crystal  method  remark  result
the reaction CO* → C* + O* on Si-terminated C54-TiSi2(111)  harmonic transition-state theory on r2SCAN+rVV10//rev-vdW-DF2  the same calculation in rev-vdW-DF2 missed its lab check on barriers; the surface itself rearranges; a much lower path may exist; only an estimate, as no saddle converged  log10 of the forward rate constant in s⁻¹ (200 °C) 1.4; log10 of the forward rate constant in s⁻¹ (300 °C) 3.3; log10 of the forward rate constant in s⁻¹ (400 °C) 4.5; log10 of the backward rate constant in s⁻¹ (300 °C, per site at unit coverages) -5.2; log10 of the reaction probability per collision from the gas (300 °C) -1.0
cyclo[C(C(CH2)2)CH(O)CHC(CH2)CHCH]* + O* → cyclo[C(C(CH2)2)CH(O)CHC(CH)CHCH]* + OH* on Ru(0001)  harmonic transition-state theory on rev-vdW-DF2  this method missed its lab check on barriers  log10 of the forward rate constant in s⁻¹ (200 °C, per site at unit coverages) -6.2; log10 of the forward rate constant in s⁻¹ (300 °C, per site at unit coverages) -2.8; log10 of the forward rate constant in s⁻¹ (400 °C, per site at unit coverages) -0.4; log10 of the backward rate constant in s⁻¹ (300 °C, per site at unit coverages) 6.2
H loss from cyclo[C(CHCH2)CHCHCHCH]* to the surface, giving cyclo[C(CHCH)CHCHCHCH]* + H*, on Rh(211)  harmonic transition-state theory on rev-vdW-DF2  this method missed its lab check on barriers  log10 of the forward rate constant in s⁻¹ (200 °C) 6.3; log10 of the forward rate constant in s⁻¹ (300 °C) 7.5; log10 of the forward rate constant in s⁻¹ (400 °C) 8.3; log10 of the backward rate constant in s⁻¹ (300 °C, per site at unit coverages) 8.6
the reaction Mo(N(CH3)2)* + H* → Mo* + HN(CH3)2* on Mo(110)  harmonic transition-state theory on RPBE//rev-vdW-DF2  the saddle is only one stage's, and another may be higher; DFT didn't follow the whole path  log10 of the forward rate constant in s⁻¹ (200 °C, per site at unit coverages) 1.0; log10 of the forward rate constant in s⁻¹ (300 °C, per site at unit coverages) 3.2; log10 of the forward rate constant in s⁻¹ (400 °C, per site at unit coverages) 4.8; log10 of the backward rate constant in s⁻¹ (300 °C, per site at unit coverages) 7.6